Simulation summary

single Mo atom on free-standing graphene with a single C vacancy (biaxial tension, 6%) / RPBE on r2SCAN+rVV10 geometries (remark: the same calculation in r2SCAN+rVV10 missed its lab check) / Eb at the lowest-energy site, relative to the free atom (positive = bound) 7.92 eV / energy at the penetration transition state, referenced to the free atom -5.92 eV / most favorable site energy, adatom on the perfect sheet as reference -7.42 eV / transition-state energy for passing through the sheet, relative to an adatom on the pristine sheet -5.43 eV
one Hf atom on free-standing monolayer 1H-MoS2 with a vacancy of one Mo and all its six S neighbours / r2SCAN+rVV10 (remark: this method missed its lab check; the empty opening is metastable) / Eb at the lowest-energy site, relative to the free atom (positive = bound) 9.10 eV / E_f at the lowest-energy site (μ_Hf = bulk Hf) -2.42 eV / most favorable site energy, adatom on the perfect sheet as reference -6.31 eV
Cu [Fm-3m], Cl-F pair (Cl on Cu's site and F on Cu's site), 108-site supercell, 2.67 Å apart, on lattice sites 2.53 Å apart, sharing no host neighbours / RPBE on rescaled r2SCAN geometries (remark: the same calculation in r2SCAN missed its lab check on indium's pairs in Cu and Ag) / binding energy Eb (positive values indicate an attractive interaction) 0.679 eV
single Hf atom on S-deficient freestanding monolayer 1T-PtS2, one S atom removed from the top surface / rev-vdW-DF2 on r2SCAN+rVV10 geometries (remark: the same calculation in r2SCAN+rVV10 missed its lab check; a lower state that displaces an atom of the sheet isn't counted; a site away from the opening is lower) / Eb at the lowest-energy site, relative to the free atom (positive = bound) 7.92 eV / most favorable site energy, adatom on the perfect sheet as reference -2.40 eV
Zn adatom on a free-standing 1H-WS2 monolayer containing a single top-layer S vacancy / HSE06+rVV10 on r2SCAN+rVV10 geometries (remark: the same calculation in r2SCAN+rVV10 missed its lab check) / Eb at the lowest-energy site, relative to the free atom (positive = bound) 0.77 eV / energy at the penetration transition state, referenced to the free atom 5.08 eV / most favorable site energy, adatom on the perfect sheet as reference -0.57 eV / transition-state energy for passing through the sheet, relative to an adatom on the pristine sheet 5.27 eV
one Bi atom on free-standing monolayer 1H-MoS2 with three empty S columns about one ring / rev-vdW-DF2 on r2SCAN+rVV10 geometries (remark: the same calculation in r2SCAN+rVV10 missed its lab check) / Eb at the lowest-energy site, relative to the free atom (positive = bound) 4.39 eV / energy at the penetration transition state, referenced to the free atom -1.94 eV / most favorable site energy, adatom on the perfect sheet as reference -3.99 eV / transition-state energy for passing through the sheet, relative to an adatom on the pristine sheet -1.54 eV
Ti adatom on free-standing N-doped monovacancy graphene, with the 3 atoms around the C vacancy replaced by N / r2SCAN+rVV10 (remark: this method missed its lab check) / Eb at the lowest-energy site, relative to the free atom (positive = bound) 6.06 eV / energy at the penetration transition state, referenced to the free atom -3.77 eV / E_f at the lowest-energy site (μ_Ti = bulk Ti) -1.18 eV / transition-state energy for passing through the sheet, relative to bulk Ti 1.10 eV / most favorable site energy, adatom on the perfect sheet as reference -4.56 eV / transition-state energy for passing through the sheet, relative to an adatom on the pristine sheet -2.27 eV
single Cr atom on free-standing graphene with a single C vacancy (biaxial tension, 6%) / rev-vdW-DF2 on r2SCAN+rVV10 geometries (remark: the same calculation in r2SCAN+rVV10 missed its lab check) / Eb at the lowest-energy site, relative to the free atom (positive = bound) 7.58 eV / energy at the penetration transition state, referenced to the free atom -6.49 eV / most favorable site energy, adatom on the perfect sheet as reference -6.75 eV / transition-state energy for passing through the sheet, relative to an adatom on the pristine sheet -5.66 eV
single Mg atom on freestanding 1T-SnS2 monolayer with two S vacancies at nearest sites on opposite faces / HSE06+rVV10 on r2SCAN+rVV10 geometries (remark: the same calculation in r2SCAN+rVV10 missed its lab check) / Eb at the lowest-energy site, relative to the free atom (positive = bound) 3.74 eV / most favorable site energy, adatom on the perfect sheet as reference -1.57 eV
Ru/1H-WS2 free-standing monolayer with a four-S vacancy cluster made of two adjacent empty columns (one Ru atom) / RPBE on r2SCAN+rVV10 geometries (remark: the same calculation in r2SCAN+rVV10 missed its lab check) / Eb at the lowest-energy site, relative to the free atom (positive = bound) 4.13 eV / energy at the penetration transition state, referenced to the free atom -1.99 eV / most favorable site energy, adatom on the perfect sheet as reference -2.20 eV / transition-state energy for passing through the sheet, relative to an adatom on the pristine sheet -0.06 eV
Hf adatom on suspended graphene with a double vacancy in which 4 of the edge carbons are substituted by O / r2SCAN+rVV10 (remark: this method missed its lab check; a lower state that displaces an atom of the sheet isn't counted) / Eb at the lowest-energy site, relative to the free atom (positive = bound) 6.05 eV / E_f at the lowest-energy site (μ_Hf = bulk Hf) 0.64 eV / most favorable site energy, adatom on the perfect sheet as reference -4.41 eV
In adatom on a free-standing 1H-TaS2 monolayer containing a single top-layer S vacancy / RPBE on rev-vdW-DF2 geometries (remark: the same calculation in r2SCAN+rVV10 missed its lab check; a site away from the opening is lower) / Eb at the lowest-energy site, relative to the free atom (positive = bound) 2.17 eV / most favorable site energy, adatom on the perfect sheet as reference 0.40 eV
one W adatom on unsupported monolayer graphene bearing a divacancy in the 555-777 configuration / rev-vdW-DF2 on r2SCAN+rVV10 geometries (remark: the same calculation in r2SCAN+rVV10 missed its lab check) / Eb at the lowest-energy site, relative to the free atom (positive = bound) 3.33 eV / energy at the penetration transition state, referenced to the free atom -0.60 eV / most favorable site energy, adatom on the perfect sheet as reference -2.65 eV / transition-state energy for passing through the sheet, relative to an adatom on the pristine sheet 0.07 eV
one Cu atom on suspended graphene containing a single C vacancy / rev-vdW-DF2 on r2SCAN+rVV10 geometries (remark: the same calculation in r2SCAN+rVV10 missed its lab check) / Eb at the lowest-energy site, relative to the free atom (positive = bound) 3.66 eV / energy at the penetration transition state, referenced to the free atom -2.53 eV / most favorable site energy, adatom on the perfect sheet as reference -3.28 eV / transition-state energy for passing through the sheet, relative to an adatom on the pristine sheet -2.15 eV
one silver atom on an unsupported, defect-free monolayer of 1H-MoS2 / HSE06+rVV10 on r2SCAN+rVV10 geometries (remark: the same calculation in r2SCAN+rVV10 missed its lab check) / Eb at the lowest-energy site, relative to the free atom (positive = bound) 0.72 eV / energy at the penetration transition state, referenced to the free atom 5.31 eV
one H atom on free-standing pristine graphene / rev-vdW-DF2 on r2SCAN+rVV10 geometries (remark: barely checked against measurements) / Eb (most stable site, vs. free atom, positive when bound) 0.95 eV / energy relative to ½ H2 (at its deepest site) 1.47 eV